Computed values

When Sc2Ru3Pt (R-3m) is calculated with PBEsol+DMFT, the largest lasting moment of a d shell in the paramagnet is 0.132 μB, the largest instantaneous moment of a d shell is 1.548 μB and the mass enhancement of the quasiparticles is 1.192.

We ran PBEsol+DMFT on Zr3NiO (Cmcm) and found that its largest lasting moment of a d shell in the paramagnet is 0.050 μB, its largest instantaneous moment of a d shell is 1.059 μB and its mass enhancement of the quasiparticles is 1.057.

We ran PBEsol+DMFT on Hf2TiMnAl3 (P6mm) (-1% uniaxial strain along [11-20]) and found that its largest lasting moment of a d shell in the paramagnet is 1.966 μB, its largest instantaneous moment of a d shell is 2.741 μB and its mass enhancement of the quasiparticles is 2.349.

When Ta2Ti2VN5 (P-6m2) is calculated with PBEsol+DMFT, the largest lasting moment of a d shell in the paramagnet is 0.203 μB, the largest instantaneous moment of a d shell is 1.691 μB and the mass enhancement of the quasiparticles is 1.251.

We ran PBEsol+DMFT on TiGaB (P-6m2) (-1% biaxial strain in the (0001) plane) and found that its largest lasting moment of a d shell in the paramagnet is 0.000 μB, its largest instantaneous moment of a d shell is 1.607 μB and its mass enhancement of the quasiparticles is 1.130.

When Ca2CuN2 (C2/m) is calculated with PBEsol+DMFT, the largest lasting moment of a d shell in the paramagnet is 0.000 μB and the largest instantaneous moment of a d shell is 0.469 μB.

We ran PBEsol+DMFT on LaNiZnGa2 (I-4m2) and found that its largest lasting moment of a d shell in the paramagnet is 0.128 μB, its largest instantaneous moment of a d shell is 1.006 μB and its mass enhancement of the quasiparticles is 1.213.

We ran PBEsol+DMFT on LaMn2Ga2 (I4/mmm) (remark: not the ground state) and found that its largest lasting moment of a d shell in the paramagnet is 3.587 μB and its largest instantaneous moment of a d shell is 3.731 μB.

We ran PBEsol+DMFT on MnAu5 (P-62m) (at 9 GPa) and found that its largest lasting moment of a d shell in the paramagnet is 3.851 μB and its largest instantaneous moment of a d shell is 3.935 μB.

We ran PBEsol+DMFT on MgRuO4 (Pnc2) (+1.6% biaxial strain in the (001) plane, other dimensions held) and found that its largest lasting moment of a d shell in the paramagnet is 0.638 μB, its largest instantaneous moment of a d shell is 1.799 μB and its mass enhancement of the quasiparticles is 1.460.

We ran PBEsol+DMFT on RuAl2 (I4/mmm) and found that its largest lasting moment of a d shell in the paramagnet is 0.040 μB, its largest instantaneous moment of a d shell is 1.383 μB and its mass enhancement of the quasiparticles is 1.095.

When Mo2RhPt (Pmmm) is calculated with PBEsol+DMFT, the largest lasting moment of a d shell in the paramagnet is 0.094 μB, the largest instantaneous moment of a d shell is 1.772 μB and the mass enhancement of the quasiparticles is 1.123.

When C15 NbCo2 (Fd-3m) (+1% biaxial strain in the (001) plane) is calculated with PBEsol+DMFT, the largest lasting moment of a d shell in the paramagnet is 0.268 μB, the largest instantaneous moment of a d shell is 1.756 μB and the mass enhancement of the quasiparticles is 1.417.

We ran PBEsol+DMFT on CrB-type NbB (Cmcm) and found that its largest lasting moment of a d shell in the paramagnet is 0.031 μB, its largest instantaneous moment of a d shell is 1.682 μB and its mass enhancement of the quasiparticles is 1.070.

When FeIr3 (P4/mmm) (+1.2% biaxial strain in the (110) plane) is calculated with PBEsol+DMFT, the largest lasting moment of a d shell in the paramagnet is 0.930 μB, the largest instantaneous moment of a d shell is 2.090 μB and the mass enhancement of the quasiparticles is 1.473.

When CrCo2Al (I4/mmm) is calculated with PBEsol+DMFT, the largest lasting moment of a d shell in the paramagnet is 2.238 μB and the largest instantaneous moment of a d shell is 2.840 μB.

When LiAg3TiSe4 (P-43m) is calculated with PBEsol+DMFT, the largest lasting moment of a d shell in the paramagnet is 0.020 μB and the largest instantaneous moment of a d shell is 1.533 μB.

We ran PBEsol+DMFT on Hf2IrNi3 (R-3m) and found that its largest lasting moment of a d shell in the paramagnet is 0.071 μB, its largest instantaneous moment of a d shell is 1.052 μB and its mass enhancement of the quasiparticles is 1.213.

We ran PBEsol+DMFT on MgFe2SiP (I4mm) and found that its largest lasting moment of a d shell in the paramagnet is 0.279 μB, its largest instantaneous moment of a d shell is 1.647 μB and its mass enhancement of the quasiparticles is 1.376.

We ran PBEsol+DMFT on WMoAl2 (Pm) and found that its largest lasting moment of a d shell in the paramagnet is 0.085 μB, its largest instantaneous moment of a d shell is 1.729 μB and its mass enhancement of the quasiparticles is 1.053.

When TiMoRu6 (P4/mmm) is calculated with PBEsol+DMFT, the largest lasting moment of a d shell in the paramagnet is 0.169 μB, the largest instantaneous moment of a d shell is 1.762 μB and the mass enhancement of the quasiparticles is 1.204.

We ran PBEsol+DMFT on In2CuO4 (P4/ncc) (on the lattice of Bi2CuO4) and found that its largest lasting moment of a d shell in the paramagnet is 0.832 μB and its largest instantaneous moment of a d shell is 0.938 μB.

When LaCo3Cu2 (P6/mmm) is calculated with PBEsol+DMFT, the largest lasting moment of a d shell in the paramagnet is 0.969 μB, the largest instantaneous moment of a d shell is 1.641 μB and the mass enhancement of the quasiparticles is 3.261.

When Sb2CrO2Te3 (I4/mmm) (on the lattice of Sb2CrO2Se3) is calculated with PBEsol+DMFT, the largest lasting moment of a d shell in the paramagnet is 3.194 μB and the largest instantaneous moment of a d shell is 3.451 μB.